Simulation summary

A Ni atom occupying a Sr lattice site (Ni_Sr) in cubic perovskite SrTiO3 was studied in r2SCAN, where its nearest-neighbour Ni–O distance, charge state +2 equals 1.79 Å, its distance of the Ni atom from the lattice site, charge +2 equals 1.14 Å, its nearest-neighbour Ni–O distance, charge state +1 equals 1.93 Å, its distance of the Ni atom from the lattice site, charge +1 equals 1.07 Å, its nearest-neighbour Ni–O distance, charge state -1 equals 2.00 Å and its distance of the Ni atom from the lattice site, charge -1 equals 1.46 Å.
Within rev-vdW-DF2 on r2SCAN+rVV10 geometries, one W atom on free-standing monolayer 1H-MoS2 with two neighbouring S vacancies in the upper face (remark: the same calculation in r2SCAN+rVV10 missed its lab check; a lower state that displaces an atom of the sheet isn't counted) is found to have an adsorption energy at the most stable site, relative to the isolated atom (positive = bound) of 6.21 eV and a most favourable site energy, adatom on the perfect sheet taken as zero of -4.07 eV.
Within r2SCAN+rVV10, an I atom (bonded to 3 Ru of the surface) of reacted HI (split into I (on Ru) and H (on Ru)) on bare Ru(0001) surface (surface coverage 0.99 nm⁻²) (remark: other products may be lower) is found to have a d_min(I_ads–Ru_surf) of 2.71 Å, a longest adsorbate–surface I–Ru bond of 2.72 Å and a perpendicular height above the outermost heavy atom of the adsorbate-free substrate of 2.2 Å.
Within r2SCAN, a Zn atom (bonded to 4 O; 2.63 Å from the defect) at interstitial H (charge -1; as H on metal; nearest metals Zn at 1.7 Å, Zn at 1.8 Å, Zn at 2.4 Å, Zn at 2.6 Å and Zn at 2.6 Å) in amorphous In-Ga-Zn oxide (In:Ga:Zn = 1:1:4) (remark: such values missed their lab check; a learned potential made the glass; usually not the lowest form at this charge) is found to have a nuclear quadrupole coupling constant C_Q of ⁶⁷Zn of -15.0 MHz and an EFG asymmetry parameter η of 0.44.
Within optB88-vdW//rev-vdW-DF2, the reaction Mo((CH3)3CN)2* → Mo(CH3C(CH2)(CH3)N)((CH3)3CN)* + H* on Mo(111) (remark: this method puts whole depositions too far uphill) is found to have an energy of reaction with all species adsorbed separately of -0.09 eV.
the 180° domain wall on (100) in polar orthorhombic (Pca21) Hf0.5Zr0.5O2 (with the tetragonal pattern reversed and the polar layers in register, cations ordered in planes that alternate along c, at -1% biaxial strain across the polar axis) was studied in r2SCAN+rVV10 (remark: not checked against measurements; the cell's two walls differ), where its domain wall formation energy per unit area equals 219.6 mJ/m², its barrier for the whole domain wall to move one step, with oxygen crossing the cation plane equals 41.3 mJ/m² and its field that removes the barrier for the whole wall to move at 0 K (with oxygen crossing the cation plane) equals 3.2 MV/cm.
An In atom (bonded to 6 O; 3.88 Å from the defect) at interstitial H (charge +1; as a hydroxyl; nearest metals Zn at 2.5 Å, Zn at 2.6 Å, Zn at 2.6 Å, In at 2.7 Å and In at 3.2 Å) in InGaZnO4 (amorphous, low density, 5.24 g/cm³) was studied in HSE06 on r2SCAN geometries (remark: such values missed their lab check, which had only other elements; a learned potential made the glass; includes a lasting rearrangement of the glass), where its ¹¹⁵In quadrupolar coupling constant C_Q equals 310 MHz.
Within B2GP-PLYP-D3(BJ)//ωB97X-D3(BJ), the reaction (COF)2(g) + e⁻ → CFCFO(g) + O⁻(g) (parent molecule: oxalyl fluoride) (remark: not checked against measurements; a ground state's spin is unsure) is found to have a 0 K thermochemical limit for the reaction of 6.33 eV.
Within HSE06 ΔSCF on r2SCAN+rVV10 geometries, a C atom (in C9H24HfN3; bonded to 2 H, N and C; one of 3 alike) of the adsorbed product of the step Ge-H* + Hf(NEtMe)4 → Ge-Hf(NEtMe)3* + HNEtMe on Ge(100)-(2×1):H with H–Ge–Ge–H dimers (surface coverage 0.78 nm⁻²) (remark: its lab check passed, but had no case like this; the product may have lower forms) is found to have a C 1s binding energy (referenced to the vacuum level of the adsorbate-free surface, calibrated to one measured line) of 290.63 eV.
Within optB88-vdW//rev-vdW-DF2, the CH2CCCH adsorbate on Rh(211) (remark: the same calculation in rev-vdW-DF2 missed its lab check) is found to have a ΔE_f [CH4(g)/H2(g) reference] of 3.76 eV.
the gas-phase DEA process e⁻ + Co(O2CH) → Co + O2CH⁻ was studied in B2GP-PLYP-D3(BJ)//ωB97X-D3(BJ) (remark: not checked against measurements; spin-contaminated; an electronic state is unsure), where its 0 K thermochemical limit for the reaction equals -0.09 eV.
Within ωB97M-V/SMD//B3LYP-D4, the combined attack of HF(aq) and H3O⁺(aq) that cleaves the Si–N bond in silicon nitride modeled as the cluster Si(NHSiH3)2(NH2)-NH2 (3 further explicit waters, etchant at 1 mol/L, its parts already together, a second alternative to the lowest path found, associative path) (remark: this method missed its lab check; rough, as a constrained structure stands in for a saddle; ωB97M-V's Si-N barriers are far below those from measured etch rates) is found to have a Gibbs free energy barrier at 25 °C (largest rise from the reactants or any preceding minimum) of 37.7 kJ/mol.
Si-substituted Al3Ta(110) (Al-terminated, one Al → Si, site depth 5.3 Å) was studied in rev-vdW-DF2, where its Si height above the topmost atoms of the clean surface equals -5.35 Å, its Si displacement from the ideal lattice site equals 0.01 Å, its closest silicon–aluminum contact distance equals 2.69 Å, its closest silicon–tantalum contact distance equals 2.82 Å, its Si Bader charge equals -1.23 e and its maximum host-atom displacement Δr_max equals 0.05 Å.
The mean line of the regular O atoms inside the amorphous SiO2 on the channel's lower face in a stack of Hf0.5Zr0.5O2/SiO2 on Si(001) was studied in r2SCAN ΔSCF on HSE06 geometries (remark: one small model of the interface; includes this model's interface dipole), where its O 1s binding energy relative to the Si valence band maximum, calibrated to one experimental peak equals 532.28 eV.
adsorbed TaCl5 on amorphous HfO2 at an OH coverage of 6.7 groups per nm² (not dissociated, surface concentration 0.84E14 cm-2) was studied in ωB97M-V//r2SCAN+rVV10 (remark: not checked against measurements; one small patch, and a learned potential made the glass; a bond of the surface opens), where its adsorption energy, defined as E(adsorbate/surface) − E(surface) − E(free adsorbate) equals -2.52 eV.
Within RPBE, S diffusion along the Σ9 (221)[1-10] symmetric tilt grain boundary in fcc Ag (remark: the same calculation in r2SCAN missed its lab check) is found to have a total activation energy for diffusion along [1-10] of 0.40 eV and a total activation energy for diffusion along [11-4] of 0.74 eV.
the gas-phase reaction CF2CO → CF2 + CO was studied in r2SCAN-D4//PBE0-D3(BJ) (remark: not checked against measurements), where its molar reaction enthalpy at 298 K equals 52.4 kJ/mol.
The recoil ejection of AlF from the surface of fluorinated α-Al2O3(0001), with 15.3 bridging F per nm² (kick along the outward normal to the group AlF as a whole with ligands that it shared with its neighbours, which has 3 Al-O, 2 Al-F and 1 F-Al bonds to the surface and whose Al lies 0.84 Å below the highest atom, 1.37 nm² cell at 0 K) was studied in r2SCAN, where its mean length of its Al-O bonds to the surface (before the kick) equals 1.92 Å, its mean length of its Al-F bonds to the surface (before the kick) equals 1.76 Å, its F–Al internuclear separation for the bond holding it to the surface before the recoil is applied equals 1.84 Å, its Al-F bond length within the group (before the kick) equals 1.76 Å, its total Bader charge of the group before recoil equals 1.66 e and its QTAIM charge of the kicked Al atom prior to the kick equals 2.52 e.
Within PBEsol ΔSCF on r2SCAN+rVV10 geometries, a surface W atom (bonded to H and 10 W; level with the adsorbate-free surface's top heavy atom; one of 2 alike) beside reacted PH3 (split into HP (on W) and 2 × H (on W)) on bare W(110) surface (surface coverage 0.88 nm⁻²) (remark: its lab check passed, but had no case like this; other products may be lower) is found to have a binding energy of the W 4f7/2 photoemission line (zero at the Fermi level, calibrated using one measured line) of 31.21 eV and a W 4f7/2 core-level shift with respect to the substrate line of -0.18 eV.
Within ωB97M-V//ωB97X-D3(BJ), the dissociation of ZrCl3(OAc) into ZrCl2(OAc) and Cl in the gas phase (remark: not checked against measurements) is found to have a BDE at 0 K of 4.68 eV.
The reaction Hf(NMe2)4 → Hf(NMe2)3* + NMe2* (Hf(NMe2)4 = tetrakis(dimethylamido)hafnium) at a full inhibitor layer of acetylacetone (enol) (bound by Hacac → C5H7O2* + ½ H2; 2.7 per nm²), less one molecule per cell, on pristine Co(0001) (A = 1.47 nm² per cell) was studied in optB88-vdW//r2SCAN+rVV10 (remark: not checked against measurements; the inhibitors move aside, over an unknown barrier), where its ΔE, separated reactants → adsorbed products equals -0.96 eV.
Within ωB97M(2)//PBE0-D3(BJ), the gas-phase reaction HfCl3(NC4H8) → HfCl3 + NC4H8 (NC4H8: pyrrolidino) (remark: not checked against measurements) is found to have a DH_298 (bond dissociation enthalpy) of 406.0 kJ/mol.
A Zn atom (bonded to 4 O; 3.36 Å from the defect) at interstitial H (charge -1; as H on metal; nearest metals Zn at 1.6 Å, Zn at 1.8 Å, Zn at 1.9 Å, Zn at 3.3 Å and Zn at 3.4 Å) in amorphous Ga-Zn oxide (Ga:Zn = 1:5) was studied in r2SCAN (remark: not checked against measurements; a learned potential made the glass; usually not the lowest form at this charge; without the cell's charged background, about 0.2 eV higher per unit of positive charge; with the core hole its sign may differ), where its Zn 1s binding energy shift in the initial-state approximation, relative to the Zn mean in the pristine film equals -0.72 eV and its Zn 1s binding energy shift in the initial-state approximation, relative to the same atom without the defect equals -0.38 eV.
A P atom occupying an Al lattice site (P_Al) in B2 RuAl was studied in r2SCAN (remark: not checked against measurements), where its one third of the trace of the isotropic elastic dipole tensor, Tr(P)/3 (positive if the defect expands the lattice) equals -4.2 eV.
A free-standing 3.13 nm thick (001) film of MoSi2 [I4/mmm, tetragonal] (24-atomic-layer slab, Si-terminated on both sides, unrelaxed spacing of 1.29 Å to the subsurface Mo layer) was studied in RPBE on rescaled r2SCAN geometries (remark: not checked against measurements), where its energy per atom relative to the bulk crystal at 0 K equals 0.118 eV atom⁻¹ and its energy relative to bulk, normalised to the nominal surface area (T = 0 K) equals 2.17 J/m^2.
a single Ir adatom on Ir(111) with Cu in a quarter of its top layer was studied in PBEsol (remark: the same calculation in r2SCAN+rVV10 missed its lab check on metal adatoms; the added element's arrangement is assumed), where its E_ads (vs. isolated atom, negative = bound) equals -6.708 eV.
Within r2SCAN on r2SCAN+rVV10 geometries, an O atom (in C5HF6O2; bonded to C, and to Ti of the surface; one of 2 alike) of reacted hexafluoroacetylacetone (enol) (split into C5HF6O2 (on Ti) and H (on O)) on bare anatase TiO2(101) (coverage 0.86 per nm²) (remark: other products may be lower) is found to have a ground-state Bader charge of O of -1.21 e, a Bader charge of O with the core hole (hole charge included) of -0.73 e, a Bader electron gain ΔN of the adsorbate in response to core ionization (overestimates the transferred charge) of 0.21 and a full span of initial-state O 1s XPS shifts within the set of like atoms (highest − lowest) of 0.09 eV.
Within r2SCAN on r2SCAN+rVV10 geometries, a Cl atom (in CH3AlCl; bonded to Al; accepting 3 H bonds from N) of the adsorbed product of the step N-H* + AlMe2Cl → N-AlMeCl* + CH4 on AlN(10-10) with one NH2 adsorbed at each top-layer Al site and one H at each top-layer N site (surface coverage 1.08 nm⁻²) (remark: the product may have lower forms) is found to have a ground-state Bader charge of Cl of -0.82 e, a Bader charge of Cl with the core hole (hole charge included) of -0.01 e and a Bader electron gain ΔN of the adsorbate in response to core ionization (overestimates the transferred charge) of 0.17.
Within RPBE//r2SCAN+rVV10, Cl-exchanged β-Si3N4(0001) (initially 6.0 OH and 6.0 NH per nm², 0.7 OH per nm² replaced by Cl) (surface area of 1.50 nm² per cell) (remark: the starting surface has a lower form) is found to have a change in vacuum level on surface modification, aligned to the potential in the slab interior of -0.04 eV.
Within r2SCAN, an O atom (neighbours In at 2.07 Å (which has 5 O), In at 2.09 Å (4 O), In at 2.20 Å (6 O); 2.55 Å from the defect) at an O vacancy holding one H (charge +1; as H on metal; the missing O was bonded to 3 In; nearest metals In at 2.1 Å, In at 2.2 Å, In at 2.4 Å, In at 3.1 Å and In at 3.2 Å) in amorphous oxide with a metal composition of In:Ga:Zn = 4:2:3 (remark: not checked against measurements; a learned potential made the glass; without the cell's charged background, about 0.2 eV higher per unit of positive charge; with the core hole its sign may differ) is found to have an O 1s binding energy shift in the initial-state approximation, relative to the O mean in the pristine film of 0.19 eV and an O 1s binding energy shift in the initial-state approximation, relative to the same atom without the defect of 0.38 eV.
a short-circuited Mo(110)/Hf0.5Zr0.5O2(001)/Mo(110) capacitor with a polar Pca2_1 film (8 cation planes thick, ordered alloy, bcc Mo strained to fit the film, abrupt single-domain model, polarization counted from cubic fluorite, with 1/6 O removed for each outermost cation at its top interface, polarized toward the top interface) was studied in PBEsol on r2SCAN+rVV10 geometries (remark: not checked against measurements; includes any change in the interface's reconstruction), where its energy relative to the stoichiometric interface (O2 reference at 0 K, uncorrected) equals 4.01 eV per O removed.
the dissociation of Si(CH3)(OC(CF3)(CHC(CF3)(O)))* into SiOC(CF3)(CHC(CF3)(O))* and CH3* on the Cu(111) surface was studied in r2SCAN+rVV10//rev-vdW-DF2 (remark: not checked against measurements), where its energy of reaction with all species adsorbed separately equals 1.21 eV.